Calculated properties

| Compound | Space group | Functional | Remark | Energy of mixing ΔE_mix (reference states: TaWB and MoWB, both in space group P4/mbm) [meV per atom] |
|---|---|---|---|---|
| W2MoTaB2 | Cmmm | HSE06 hybrid DFT | doubtful: it includes the strain energy of another functional's geometry | -10.90 |
| W4MoTa3B4 | Amm2 | r2SCAN+SOC | doubtful: it includes the strain energy of another functional's geometry | -7.140 |